Compound	Space group	Method	Result
Ba2LaFe3O9	P4/mmm	r2SCAN	maximum on-site magnetic moment 3.56 μ_B; magnetisation μ0M 0.24 T; magnitude of the spin polarisation of the Fermi-level density of states 29 %; FM stabilisation energy against the most favourable competing order -37 meV per magnetic atom
Y2RhGa3	No. 8	r2SCAN	atomic volume 19.7 Å3/atom